Simulation summary

Task: estimate the ωB97M-V/SMD//B3LYP-D4 result for the fifth transition state in the aqueous cleavage of the Si-O bond of Si(OH)3-OAl(OH)2(H2O) (a cluster model of a silicate of Al) by HF (3 further explicit waters, etchant at 1 mol/L, associative path; at this point: Si-O breaks).
Answer: Wiberg bond index of the Si–O bond to the leaving group 0.21, IAO net charge q(Si) of the central atom 1.95 e and IAO atomic charge on the departing O atom -0.91 e

Q: What does ωB97M-V/SMD//B3LYP-D4 give for the fourth transition state in the aqueous cleavage of the Si-O bond of Si(OH)F2-OSiH3 (a cluster model of SiO2) by HF2⁻ (3 further explicit waters, etchant at 1 mol/L, associative path; at this point: Si-O breaks)?
A: The Wiberg bond index of the Si–O bond to the leaving group is 0.07, the IAO net charge q(Si) of the central atom is 2.03 e and the IAO atomic charge on the departing O atom is -0.90 e.

Q: What does ωB97M-V/SMD//B3LYP-D4 give for the first transition state in the aqueous cleavage of the Si-O bond of Si(CH3)(OH)2-OSiH3 (a cluster model of a low-k organosilicate) by NH2O⁻ (3 further explicit waters, etchant at 1 mol/L, associative path; at this point: Si-O forms)?
A: The Wiberg bond index of the Si–O bond to the leaving group is 0.60, the IAO net charge q(Si) of the central atom is 1.77 e, the IAO atomic charge on the departing O atom is -1.04 e and the Wiberg index of the developing Si···O bond is 0.25.

Q: What does ωB97M-V/SMD//B3LYP-D4 give for the third intermediate in the aqueous cleavage of the Si-O bond of Si(OH)3-OGa(OH)2(H2O) (a cluster model of a silicate of Ga) by HF with H3O⁺ (3 further explicit waters, etchant at 1 mol/L, its parts already together, associative path; at this point: adduct)?
A: The Wiberg bond index of the Si–O bond to the leaving group is 0.47, the IAO net charge q(Si) of the central atom is 1.95 e, the IAO atomic charge on the departing O atom is -0.84 e and the WBI of the newly formed Si–F bond is 0.52.

Task: estimate the ωB97M-V/SMD//B3LYP-D4 result for the second transition state in the aqueous cleavage of the Si-O bond of Si(OSiH3)3-OH (a cluster model of SiO2) by acid hydrolysis with H3O⁺ (3 further explicit waters, etchant at 1 mol/L, associative path; at this point: Si-O breaks).
Answer: Wiberg bond index of the Si–O bond to the leaving group 0.22, IAO net charge q(Si) of the central atom 1.92 e and IAO atomic charge on the departing O atom -0.72 e

Q: What does ωB97M-V/SMD//B3LYP-D4 give for the first transition state in the aqueous cleavage of the Si-O bond of Si(OSiH3)2F-OSiH3 (a cluster model of SiO2) by water (helped by H2PO4⁻) (3 further explicit waters, etchant at 1 mol/L, associative path; at this point: Si-O forms)?
A: The Wiberg bond index of the Si–O bond to the leaving group is 0.69, the IAO net charge q(Si) of the central atom is 1.95 e, the IAO atomic charge on the departing O atom is -1.00 e and the Wiberg index of the developing Si···O bond is 0.20.

Q: What does ωB97M-V/SMD//B3LYP-D4 give for the second intermediate in the aqueous cleavage of the Si-O bond of SiF2-O in the ring SiF2O(SiH2O)3 (a cluster model of SiO2) by water (helped by H3PO4) (3 further explicit waters, etchant at 1 mol/L, associative path; at this point: adduct)?
A: The Wiberg bond index of the Si–O bond to the leaving group is 0.63, the IAO net charge q(Si) of the central atom is 1.95 e and the IAO atomic charge on the departing O atom is -0.99 e.

Task: estimate the ωB97M-V/SMD//B3LYP-D4 result for the first transition state in the aqueous cleavage of the Si-O bond of Si(C2H5)(OH)2-OSiH3 (a cluster model of a low-k film or a silane's monolayer) by acid hydrolysis with H3O⁺ (3 further explicit waters, etchant at 1 mol/L, associative path; at this point: Si-O forms and 2 H transfers).
Answer: Wiberg bond index of the Si–O bond to the leaving group 0.47, IAO net charge q(Si) of the central atom 1.78 e, IAO atomic charge on the departing O atom -0.88 e and Wiberg index of the developing Si···O bond 0.32

Q: What does ωB97M-V/SMD//B3LYP-D4 give for the second transition state in the aqueous cleavage of the Si-O bond of Si(OH)3-OB(OH)3⁻ (a cluster model of borosilicate glass) by water (3 further explicit waters, in pure water, associative path; at this point: 2 H transfers)?
A: The Wiberg bond index of the Si–O bond to the leaving group is 0.53, the IAO net charge q(Si) of the central atom is 1.85 e and the IAO atomic charge on the departing O atom is -0.88 e.

Q: What does ωB97M-V/SMD//B3LYP-D4 give for the first intermediate in the aqueous cleavage of the Si-O bond of Si(OH)F2-OH by HF (3 further explicit waters, etchant at 1 mol/L, associative path; at this point: adduct)?
A: The Wiberg bond index of the Si–O bond to the leaving group is 0.66, the IAO net charge q(Si) of the central atom is 2.01 e and the IAO atomic charge on the departing O atom is -0.87 e.

Q: What does ωB97M-V/SMD//B3LYP-D4 give for the fourth transition state in the aqueous cleavage of the Si-O bond of Si(OSiH3)F2-OSiH3 (a cluster model of SiO2) by HO2⁻ (keeping its O-O bond) (3 further explicit waters, etchant at 1 mol/L, associative path; at this point: Si-O breaks)?
A: The Wiberg bond index of the Si–O bond to the leaving group is 0.14, the IAO net charge q(Si) of the central atom is 1.91 e and the IAO atomic charge on the departing O atom is -0.88 e.

Q: What does ωB97M-V/SMD//B3LYP-D4 give for the third transition state in the aqueous cleavage of the Si-O bond of Si((CH2)3NH2)(OH)2-OSiH3 (a cluster model of a low-k film or a silane's monolayer) by HF with H3O⁺ (3 further explicit waters, etchant at 1 mol/L, its parts already together, associative path; at this point: Si-O breaks)?
A: The Wiberg bond index of the Si–O bond to the leaving group is 0.18, the IAO net charge q(Si) of the central atom is 1.84 e and the IAO atomic charge on the departing O atom is -0.88 e.

Q: What does ωB97M-V/SMD//B3LYP-D4 give for the second transition state in the aqueous cleavage of the Si-O bond of Si(OH)3-OSiH3 (a cluster model of SiO2) by two HF (3 further explicit waters, etchant at 1 mol/L, its parts already together, associative path; at this point: 3 H transfers)?
A: The Wiberg bond index of the Si–O bond to the leaving group is 0.42, the IAO net charge q(Si) of the central atom is 1.92 e and the IAO atomic charge on the departing O atom is -0.91 e.

Q: What does ωB97M-V/SMD//B3LYP-D4 give for the second transition state in the aqueous cleavage of the Si-O bond of SiF3-OAs(OH)2 (a cluster model of arsenic-doped oxide) by HF (3 further explicit waters, etchant at 1 mol/L, associative path; at this point: Si-O forms)?
A: The Wiberg bond index of the Si–O bond to the leaving group is 0.62, the IAO net charge q(Si) of the central atom is 2.02 e, the IAO atomic charge on the departing O atom is -0.91 e and the Wiberg index of the developing Si···O bond is 0.08.

Task: estimate the ωB97M-V/SMD//B3LYP-D4 result for the first transition state in the aqueous cleavage of the Si-O bond of Si(OH)3-OZr(OH)3 (a cluster model of a silicate of Zr) by water (3 further explicit waters, in pure water, associative path; at this point: Si-O forms and H transfer).
Answer: Wiberg bond index of the Si–O bond to the leaving group 0.61, IAO net charge q(Si) of the central atom 1.88 e, IAO atomic charge on the departing O atom -0.86 e and Wiberg index of the developing Si···O bond 0.41

Task: estimate the ωB97M-V/SMD//B3LYP-D4 result for the third transition state in the aqueous cleavage of the Si-O bond of Si(OSiH3)(OH)2-OSiH3 (a cluster model of SiO2) by acid hydrolysis with H3O⁺ (3 further explicit waters, etchant at 1 mol/L, associative path; at this point: Si-O breaks and H transfer).
Answer: Wiberg bond index of the Si–O bond to the leaving group 0.35, IAO net charge q(Si) of the central atom 1.90 e and IAO atomic charge on the departing O atom -0.84 e

Task: estimate the ωB97M-V/SMD//B3LYP-D4 result for the second transition state in the aqueous cleavage of the Si-O bond of Si(OH)3-OZr(OH)3 (a cluster model of a silicate of Zr) by water (helped by H3PO4) (3 further explicit waters, etchant at 1 mol/L, associative path; at this point: H transfer).
Answer: Wiberg bond index of the Si–O bond to the leaving group 0.62, IAO net charge q(Si) of the central atom 1.88 e and IAO atomic charge on the departing O atom -0.85 e

Task: estimate the ωB97M-V/SMD//B3LYP-D4 result for the third transition state in the aqueous cleavage of the Si-O bond of Si(OH)2-O in the ring Si(OH)2O(Si(OH)2O)2 (a cluster model of strained SiO2) by HF with H3O⁺ (3 further explicit waters, etchant at 1 mol/L, its parts already together, associative path; at this point: Si-O breaks).
Answer: Wiberg bond index of the Si–O bond to the leaving group 0.23, IAO net charge q(Si) of the central atom 1.96 e and IAO atomic charge on the departing O atom -0.87 e

Q: What does ωB97M-V/SMD//B3LYP-D4 give for the second intermediate in the aqueous cleavage of the Si-O bond of Si(OSiH3)(OH)2-OSiH3 (a cluster model of SiO2) by HF with H3PO4 (3 further explicit waters, etchant at 1 mol/L, its parts already together, associative path; at this point: adduct)?
A: The Wiberg bond index of the Si–O bond to the leaving group is 0.39, the IAO net charge q(Si) of the central atom is 1.92 e, the IAO atomic charge on the departing O atom is -0.85 e and the WBI of the newly formed Si–F bond is 0.52.

Q: What does ωB97M-V/SMD//B3LYP-D4 give for the first intermediate in the aqueous cleavage of the Si-O bond of Si(OH)3-OAl(OH)2(H2O) (a cluster model of a silicate of Al) by HF2⁻ (3 further explicit waters, etchant at 1 mol/L, associative path; at this point: adduct)?
A: The Wiberg bond index of the Si–O bond to the leaving group is 0.75, the IAO net charge q(Si) of the central atom is 1.90 e, the IAO atomic charge on the departing O atom is -1.08 e and the WBI of the newly formed Si–F bond is 0.41.

Task: estimate the ωB97M-V/SMD//B3LYP-D4 result for aqueous Si(OH)3-OSi(OH)F2 (before any attack on the bond shown by the dash).
Answer: Wiberg bond index of the Si–O bond to the leaving group 0.66, IAO net charge q(Si) of the central atom 1.98 e, IAO atomic charge on the departing O atom -1.03 e, highest occupied molecular orbital (HOMO) energy -11.676 eV and energy of the lowest unoccupied molecular orbital (which may be diffuse) 0.455 eV

Q: What does ωB97M-V/SMD//B3LYP-D4 give for the third transition state in the aqueous cleavage of the Si-O bond of Si(OH)3-OTi(OH)3 (a cluster model of a silicate of Ti) by acid hydrolysis with H3O⁺ (3 further explicit waters, etchant at 1 mol/L, associative path; at this point: Si-O breaks)?
A: The Wiberg bond index of the Si–O bond to the leaving group is 0.24, the IAO net charge q(Si) of the central atom is 1.91 e and the IAO atomic charge on the departing O atom is -0.65 e.

Task: estimate the ωB97M-V/SMD//B3LYP-D4 result for the fourth transition state in the aqueous cleavage of the Si-O bond of SiF3-OSiH3 (a cluster model of SiO2) by water (helped by F⁻) (3 further explicit waters, etchant at 1 mol/L, associative path; at this point: Si-F breaks and H transfer).
Answer: Wiberg bond index of the Si–O bond to the leaving group 0.62, IAO net charge q(Si) of the central atom 1.96 e and IAO atomic charge on the departing O atom -1.04 e

Q: What does ωB97M-V/SMD//B3LYP-D4 give for the third transition state in the aqueous cleavage of the Si-O bond of Si(OH)3-OB(OH)3⁻ (a cluster model of borosilicate glass) by water (3 further explicit waters, in pure water, associative path; at this point: Si-O breaks)?
A: The Wiberg bond index of the Si–O bond to the leaving group is 0.25, the IAO net charge q(Si) of the central atom is 1.89 e and the IAO atomic charge on the departing O atom is -0.76 e.

Q: What does ωB97M-V/SMD//B3LYP-D4 give for the first transition state in the aqueous cleavage of the Si-O bond of Si(OH)3-OTi(OH)3 (a cluster model of a silicate of Ti) by OH⁻ (3 further explicit waters, etchant at 1 mol/L, associative path; at this point: Si-O forms and 2 H transfers)?
A: The Wiberg bond index of the Si–O bond to the leaving group is 0.69, the IAO net charge q(Si) of the central atom is 1.85 e, the IAO atomic charge on the departing O atom is -0.91 e and the Wiberg index of the developing Si···O bond is 0.51.

Q: What does ωB97M-V/SMD//B3LYP-D4 give for the first transition state in the aqueous cleavage of the Si-O bond of Si(OPO(OH)2)(OSiH3)2-OSiH3 (a cluster model of SiO2) by HF2⁻ (3 further explicit waters, etchant at 1 mol/L, associative path; at this point: Si-F forms and H transfer)?
A: The Wiberg bond index of the Si–O bond to the leaving group is 0.74, the IAO net charge q(Si) of the central atom is 1.90 e, the IAO atomic charge on the departing O atom is -1.01 e and the Wiberg index of the developing Si···F bond is 0.18.

Task: estimate the ωB97M-V/SMD//B3LYP-D4 result for the first intermediate in the aqueous cleavage of the Si-O bond of Si(OH)3-OAl(OH)2(H2O) (a cluster model of a silicate of Al) by HF with H3O⁺ (3 further explicit waters, etchant at 1 mol/L, its parts already together, associative path; at this point: adduct).
Answer: Wiberg bond index of the Si–O bond to the leaving group 0.73, IAO net charge q(Si) of the central atom 1.90 e, IAO atomic charge on the departing O atom -1.08 e and WBI of the newly formed Si–F bond 0.38

Task: estimate the ωB97M-V/SMD//B3LYP-D4 result for the first transition state in the aqueous cleavage of the Si-O bond of Si(OSiH3)2(NH2)-OSiH3 (a cluster model of silicon oxynitride) by water (helped by H3PO4) (3 further explicit waters, etchant at 1 mol/L, associative path; at this point: Si-O forms).
Answer: Wiberg bond index of the Si–O bond to the leaving group 0.75, IAO net charge q(Si) of the central atom 1.89 e, IAO atomic charge on the departing O atom -1.00 e and Wiberg index of the developing Si···O bond 0.22

Q: What does ωB97M-V/SMD//B3LYP-D4 give for the first transition state in the aqueous cleavage of the Si-O bond of Si(OSiH3)2(OH)-OSiH3 (a cluster model of SiO2) by OH⁻ with N(CH3)4⁺ (3 further explicit waters, etchant at 1 mol/L, its parts already together, associative path; at this point: Si-O forms and H transfer)?
A: The Wiberg bond index of the Si–O bond to the leaving group is 0.65, the IAO net charge q(Si) of the central atom is 1.88 e, the IAO atomic charge on the departing O atom is -1.02 e and the Wiberg index of the developing Si···O bond is 0.19.

Task: estimate the ωB97M-V/SMD//B3LYP-D4 result for the first transition state in the aqueous cleavage of the Si-O bond of Si(OH)-O at a corner of the cube Si8O12, whose other corners bear H (a cluster model of SiO2) by HF2⁻ (3 further explicit waters, etchant at 1 mol/L, associative path; at this point: Si-F forms).
Answer: Wiberg bond index of the Si–O bond to the leaving group 0.71, IAO net charge q(Si) of the central atom 1.90 e, IAO atomic charge on the departing O atom -1.00 e and Wiberg index of the developing Si···F bond 0.20

Task: estimate the ωB97M-V/SMD//B3LYP-D4 result for the first transition state in the aqueous cleavage of the Si-O bond of Si(OSiH3)(OH)2-OSiH3 (a cluster model of SiO2) by NH2OH (by its O) (3 further explicit waters, etchant at 1 mol/L, associative path; at this point: Si-O forms).
Answer: Wiberg bond index of the Si–O bond to the leaving group 0.68, IAO net charge q(Si) of the central atom 1.89 e, IAO atomic charge on the departing O atom -1.02 e and Wiberg index of the developing Si···O bond 0.19

Q: What does ωB97M-V/SMD//B3LYP-D4 give for the second transition state in the aqueous cleavage of the Si-O bond of Si(OSiH3)F2-OSiH3 (a cluster model of SiO2) by H2O2 (keeping its O-O bond) (3 further explicit waters, etchant at 1 mol/L, associative path; at this point: Si-O breaks and H transfer)?
A: The Wiberg bond index of the Si–O bond to the leaving group is 0.20, the IAO net charge q(Si) of the central atom is 2.01 e and the IAO atomic charge on the departing O atom is -0.88 e.